DFT results

| Compound | Space group | System | Method | Result |
|---|---|---|---|---|
| scandium titanium aluminum oxide (ScTiAl2O6) | R3 | - | LAK | calculated band-gap energy 0.00 eV |
| In8As3PSb4 | P3m1 | - | PBE | formation energy per atom -0.14 eV per atom |
| body-centered cubic Ta | - | - | r2SCAN | mean density of states in a window of roughly ±0.4 eV centred on E_F 1.252 states/eV per atom |
| Na6Cl5Br | P2/m | Na-site Pb (site 1 of 4), site fraction 1/12 | RPBE+D3 | net spin magnetisation per cell 1 Bohr magnetons; largest local spin magnetic moment μ_spin 0.214 Bohr magnetons |